Calculated properties

The (100) facet of tetragonal Cs$_2$PbCl$_2$At$_2$ (I4/mmm, #139) (film thickness 11.3 Å) was studied in DFT-HSE06, where its surface energy equals 0.11 J/m².

Within DFT-HSE06, the (010) facet of orthorhombic Y$_6$Rh$_5$Cu (Cmmm, #65) (film thickness 21.5 Å) (remark: doubtful: it includes the strain energy of another functional's geometry) is found to have a surface energy of 1.29 J/m².

monoclinic Ge$_2$Se$_3$ (C2/m, #12) was studied in rev-vdW-DF2, where its volume equals 22.3 Å³ per atom.

Within DFT-r2SCAN, substitutional Nb on the Mo site (site 2 of 2) in tetragonal V$_5$Mo$_3$ (P4/mmm, #123) (site fraction 1/12) is found to have a lattice constant a of 3.049 Å, a lattice constant c of 12.15 Å, a mean distance from the doped site to its 8 nearest neighbours of 2.670 Å and a change in volume per atom of 0.574 %.

WC-type MoC was studied in rMS-RPBEl, where its density of states within about 0.4 eV of the Fermi level equals 0.224 states/eV per atom.

Within r²SCAN0, orthorhombic SrV$_3$O$_7$ (Pmmn, #59) is found to have a calculated widest gap near the Fermi level of 4.894 eV, a calculated gap between filled and empty levels of 4.894 eV and a largest spin moment on one atom of 0.795 μB.

Within BLYP, monoclinic RhSbO$_4$ (P2$_1$/c, #14) is found to have a hole mass (harmonic mean over directions) of 2.587 m_e.

Within DFT-r2SCAN, the (110) facet of tetragonal Ta$_5$Pd (P4/mmm, #123) (film thickness 9.3 Å) is found to have a work function of 4.63 eV.

The (100) facet of tetragonal CuAl$_2$AsSe$_2$ (I-4m2, #119) (film thickness 9.9 Å) was studied in DFT-r2SCAN, where its mean distance to the nearest neighbour equals 2.394 Å, its distance between the film's outermost nuclei equals 8.697 Å and its shortest distance between two atoms equals 2.318 Å.

Within DFT-PBEsol, Hf substituting for Bi in BiAlF6 (R-3) (1 in 4) is found to have a calculated widest gap near the Fermi level of 5.107 eV and a calculated gap between filled and empty levels of 0.000 eV.

Within DFT-HSE06, Cs2NpBr6 (Fm-3m) (remark: doubtful) is found to have a calculated widest gap near the Fermi level of 2.920 eV and a calculated gap between filled and empty levels of 2.920 eV.

The (110) facet of tetragonal Ta$_2$VW$_3$ (P4/mmm, #123) (film thickness 6.7 Å) was studied in r²SCAN+SOC, where its surface energy equals 3.15 J/m².

Within DFT-r2SCAN, the (110) facet of tetragonal RbScO$_2$ (I-42d, #122) (film thickness 10.5 Å) is found to have a surface energy of 1.05 J/m².

Within vdW-DF3-opt1, orthorhombic Pt$_4$Cd$_3$Al (Fmmm, #69) is found to have a density of states within about 0.4 eV of the Fermi level of 0.262 states/eV per atom.

Within SevenNet-l3i5 (machine-learned potential), cubic HfMnRhGe (F-43m, #216) is found to have a volume of 14.8 Å³ per atom.

Within PET-OMat-S (machine-learned potential), monoclinic Pd$_3$Se$_4$ (C2/m, #12) is found to have a shear modulus (Hill average) of 22.75 GPa, a Young's modulus (Hill average) of 61.39 GPa, a Poisson's ratio (Hill average) of 0.349, a longitudinal speed of sound in a polycrystal of 3.612 km/s, a transverse speed of sound in a polycrystal of 1.739 km/s and an elastic Debye temperature of 214.3 K.

Substitutional Ga on the Au site in orthorhombic Ba$_2$AuZn$_3$ (Fmmm, #69) (site fraction 1/4) was studied in DFT-r2SCAN, where its density of states within about 0.4 eV of the Fermi level equals 0.681 states/eV per atom.

Within DFT-PBEsol, Co3Ni (P-6m2) is found to have a lattice constant a of 2.454 Å and a lattice constant c of 7.939 Å.

Within HSE06@PBE, orthorhombic Sb$_2$Se$_3$ is found to have a calculated band gap of 1.26 eV. When Sb2Se3 (Pnma) is measured, the band gap is 1.18 eV (298 K).

The (101) facet of tetragonal Pt$_3$Ag$_2$ (I4/mmm, #139) (film thickness 8.3 Å) was studied in DFT (LDA), where its density of states within about 0.2 eV of the Fermi level equals 0.926 states/eV per atom.

Within Hartree-Fock, Mg substituting for Ba (site 2 of 3) in Ba4Ta2O9 (P63/m) (1 in 8) is found to have a calculated widest gap near the Fermi level of 12.91 eV and a calculated gap between filled and empty levels of 12.91 eV.

A neutral Y vacancy in tetragonal YPd$_5$Te (P4/mmm, #123) (relative to the pure elements, supercell of 28 atoms) was studied in DFT-PBEsol, where its formation energy equals 4.66 eV.

Ca2Ni2GaC (Immm) was studied in TASK, where its density of states within about 0.2 eV of the Fermi level equals 0.391 states/eV per atom.

The (101) facet of tetragonal Mn$_2$FeB$_2$ (P4/mbm, #127) (film thickness 9.0 Å) was studied in DFT-HSE06 (remark: doubtful), where its work function equals 4.18 eV.

The (100) facet of tetragonal LuPb$_2$ (I4/mmm, #139) (film thickness 11.5 Å) was studied in DFT-PBEsol, where its density of states within about 0.2 eV of the Fermi level equals 0.864 states/eV per atom.

An atomically thin sheet of monoclinic ZrPtSSe$_3$ (Cm, #8) (1-layer) was studied in r²SCAN+D3(BJ), where its calculated band gap equals 0.87 eV.

Se substituting for N in Hf2Zr2CN (Cmmm) (1 in 4) was studied in r²SCAN+D3(BJ), where its density of states within about 0.4 eV of the Fermi level equals 0.461 states/eV per atom.

Within DFT-PBEsol, the (11-20) surface of LaHfSbO6 (P312) (5.4 Å film) is found to have a surface energy of 1.17 J/m².

Within PET-OMat-S (machine-learned potential), substitutional As on the Sb site in orthorhombic Nb$_5$Ge$_2$Sb (Fmmm, #69) (site fraction 1/4) is found to have a substitution energy of -0.69 eV.

Within DFT-r2SCAN, substitutional Fe on the vanadium site in rhombohedral TaNb$_4$VN$_6$ (R3, #146) (site fraction 1/4) is found to have a lattice constant a of 5.098 Å, a lattice constant c of 16.55 Å, a mean distance from the doped site to its 6 nearest neighbours of 2.212 Å and a change in volume per atom of 0.295 %.

The (11-20) surface of Y4InSnC2 (P-6m2) (8.9 Å film) was studied in vdW-DF2 (remark: doubtful), where its density of states within about 0.2 eV of the Fermi level equals 0.597 states/eV per atom.

InBi4Se7 (P-3m1) was studied in r²SCAN+SOC (remark: doubtful: the average over energy may be far from the value at the Fermi level itself, and can even change the other way), where its density of states within about 0.4 eV of the Fermi level equals 0.285 states/eV per atom.